Calculated properties

| Formula | Space group | System | Method | Remark | Result |
|---|---|---|---|---|---|
| a-HfO$_2$ functionalized with OH at 6.7 groups/nm² | - | surface O atom (bonded to Hf, and to Hf of the adsorbate; level with the adsorbate-free surface's top heavy atom) beside the adsorbed product of the step O-Hf(C5H5)(NMe2)2* + H2O → O-Hf(C5H5)(NMe2)(OH)* + HNMe2 (earlier: HfCp(NMe2)3 binds at O-H and loses NMe2 as HNMe2), adsorbed at an areal density of 0.84/nm² | PBEsol ΔSCF on r2SCAN+rVV10 geometries | its lab check passed, but had no case like this; one small patch, and a learned potential made the glass; the product may have lower forms | core-level O 1s binding energy (from the vacuum level of the adsorbate-free surface, calibrated to one measured line) 534.28 eV; core-level O 1s binding-energy shift (relative to the substrate's own line) -0.23 eV |
| a Si vacancy near the interface of SiO2 on relaxed Si0.75Ge0.25(001) | - | 3.8 Å into the Si0.75Ge0.25 from interface 1, at a site bonded to 1 Ge + 3 Si, Fermi level at the VBM of Si0.75Ge0.25, against Si | HISS | one site in one model; includes a wider rearrangement of the stack; the defect moves or rebonds away from this site; not checked against measurements | formation energy (charge 0) 2.44 eV |
| SiO$_2$ (amorphous, surface OH: 4.1 nm⁻²) | - | band of the bend of OH bonded to Si (mixed with the motion of the slab's own bonds; the higher in wavenumber of 2 such; one mode per cell) at the reacting site before the step O-H* + SiPh(OMe)3 → O-SiPh(OMe)2* + MeOH, computational cell 1.5 nm² in area | rev-vdW-DF2 | not checked against measurements; one small patch, and a learned potential made the glass; less sure, as it couples to atoms that were held | infrared intensity (per cell, field normal to the surface) 87 km/mol |
| reaction Ir(hfac)(CO)2* → Ir(CO)2* + hfac* on Ir(111) precovered with 11.2 Al per nm² | - | 1.61 nm² cell, hfac: hexafluoroacetylacetonate | harmonic transition-state theory on r2SCAN+rVV10//rev-vdW-DF2 | the same calculation in rev-vdW-DF2 missed its lab check on clean surfaces' barriers; the surface itself rearranges; it may split as it lands; the search may have missed a lower arrangement of the layer; the saddle is mainly another motion than the bond's breaking; may be too fast, as any rise to the separated fragments isn't counted; further bonds break past the saddle | log10 of the forward rate constant in s⁻¹ (200 °C) 10.9; log10 of the forward rate constant in s⁻¹ (300 °C) 11.2; log10 of the forward rate constant in s⁻¹ (400 °C) 11.5 |
| a-GaZnO (Ga:Zn = 1:1) | - | Zn atom (bonded to 4 O; 3.79 Å from the defect) at an O vacancy holding one H (charge +1; as H on metal; the missing O was bonded to 1 Ga and 3 Zn; nearest metals Zn at 1.7 Å, Zn at 2.0 Å, Ga at 2.1 Å, Zn at 2.9 Å and Ga at 3.4 Å) | HSE06 on r2SCAN geometries | such values missed their lab check; a learned potential made the glass | quadrupole coupling C_Q of ⁶⁷Zn -23.7 MHz |
| a-Ga$_2$O$_3$ | - | Ga atom (bonded to 5 O; 3.44 Å from the defect) at an O vacancy holding one H (charge -1; as H on metal; the missing O was bonded to 3 Ga; nearest metals Ga at 1.6 Å, Ga at 1.9 Å, Ga at 2.1 Å, Ga at 3.2 Å and Ga at 3.4 Å) | r2SCAN | such values missed their lab check; a learned potential made the glass; metals trap two of the electrons | quadrupole coupling C_Q of ⁷¹Ga -18.6 MHz; field-gradient asymmetry η 0.46 |
| amorphous In-Ga-Zn oxide (In:Ga:Zn = 1:4:1) | - | O atom (bonded to 3 Ga; 2.66 Å from the defect) at interstitial H (charge -1; as a hydroxyl; nearest metals Ga at 2.4 Å, Zn at 2.4 Å, Ga at 2.5 Å, Ga at 2.5 Å and In at 2.8 Å) | r2SCAN | not checked against measurements; a learned potential made the glass; metals trap two of the electrons, and in HSE06 such forms are almost never as stable as charge +1; without the cell's charged background, about 0.2 eV higher per unit of positive charge; with the core hole its sign may differ | initial-state O 1s binding-energy shift (relative to its element's mean in the defect-free film) 0.26 eV; initial-state O 1s binding-energy shift (relative to the same atom without the defect) -0.12 eV |
| zinc blende AlAs | F$\bar{4}$3m, #216 | interstitial Mg diffusion, path: the lowest for long-range travel, charge +2 | HSE06 | not checked against measurements | migration barrier 1.04 eV; migration volume (positive if pressure raises the barrier) 3.0 Å³; slope of the migration barrier with tensile biaxial strain in the (001) plane -15 meV/%; slope of the migration barrier with tensile strain under uniaxial stress along [110] (minimum over orientations) -25 meV/%; slope of the migration barrier with tensile strain under uniaxial stress along [110] (maximum over orientations) 10 meV/% |
| bare Co(0001) | - | surface Co atom (bonded to 9 Co, and to Cl and Zr of the adsorbate; 0.1 Å above the adsorbate-free surface's top heavy atom; one of 2 alike) beside intact adsorbed ZrCl4, coverage 1.19 per nm² | PBEsol ΔSCF on r2SCAN+rVV10 geometries | its lab check passed, but had no case like this; about the mean of a spin-split line | core-level Co 2p3/2 binding-energy shift (relative to the substrate's own line) -0.17 eV |
| oxidative addition of PH$_3$ to Rh(C$_2$H$_4$)(acac) in the gas phase, giving RhH(C$_2$H$_4$)(acac)(PH$_2$) | - | acac: acetylacetonate | PBE0-D3(BJ)//ωB97X-D3(BJ) | the same calculation in ωB97M-V missed its lab check on transition metals' reaction enthalpies; the bond is only partly broken in the product | reaction enthalpy at 298 K -130.9 kJ/mol |
| Si(100)-(2×1), with one H on each dimer atom | - | one impact of a neutral 50 eV Ar atom, incident at 55° from the normal, on a line that passes 1.07 Å from H 1.4 Å above the top and 1.85 Å from Si at the top, slab at 0 K, depths below the host's highest atom, negative above it | r2SCAN molecular dynamics | one trajectory, not a mean | kinetic energy of the projectile (at 0.8 fs) 50.01 eV; kinetic energy of the projectile (at 5 fs) 49.89 eV; kinetic energy of the projectile (at 9.2 fs) 49.18 eV; kinetic energy of the projectile (at 13.5 fs) 47.14 eV; kinetic energy of the projectile (at 18.2 fs) 44.69 eV; kinetic energy of the projectile (at 23.1 fs) 42.71 eV |
| monoclinic ZrO$_2$ | - | point defect Bi$_{\mathrm{Zr}}$, q = 0, S = 1/2, approximately C1 symmetry | PBEsol on HSE06 geometries | this charge is never the stable one | net spin on all the Bi atoms 0.20 electrons; net spin on all the O atoms 0.76 electrons; net spin on all the Zr atoms 0.04 electrons |